DFT results

alpha-quartz SiO2 in P3221, C on Si's site next to interstitial Cu, charge +1, C2 symmetry, local vibrational mode: the 3rd highest of 4, in a phonon gap | r2SCAN meta-GGA (remark: the structure may be metastable in r2SCAN) | mode kinetic energy fraction on O at 1.43 Å from the defect's C 0.18 | mode kinetic energy fraction on O at 1.44 Å from the defect's C 0.18 | fraction of the mode's kinetic energy localized on the defect's C atom 0.14 | fraction of the mode's kinetic energy on an O atom 1.36 Å from the defect's C (larger fraction of 2 such atoms) 0.14 | kinetic energy distribution (KED) fraction for the more weakly contributing of 2 O atoms located 1.36 Å from the defect C 0.13